{"formula": "CoBO3", "sg": "R-3c", "xc": "r²SCAN + spin-orbit coupling", "valence-band spin-splitting energy [meV]": 0.00, "valence-band linear Rashba/Dresselhaus spin-splitting coefficient [eV Å]": 0.00, "magnitude of the conduction-band spin splitting [meV]": 0.00, "spin-splitting parameter α of the conduction band [eV Å]": 0.00}
{"formula": "CsHfON", "sg": "Pca2_1", "xc": "r²SCAN + spin-orbit coupling", "valence-band spin-splitting energy [meV]": 0.00, "magnitude of the conduction-band spin splitting [meV]": 210}
{"formula": "LiSrB3S6", "sg": "Cc", "xc": "r²SCAN + spin-orbit coupling", "valence-band spin-splitting energy [meV]": 2, "magnitude of the conduction-band spin splitting [meV]": 1}
{"formula": "C8H16LiNO", "sg": "P-1", "xc": "r²SCAN + spin-orbit coupling", "valence-band spin-splitting energy [meV]": 0.00, "valence-band linear Rashba/Dresselhaus spin-splitting coefficient [eV Å]": 0.00, "magnitude of the conduction-band spin splitting [meV]": 0.00, "spin-splitting parameter α of the conduction band [eV Å]": 0.00}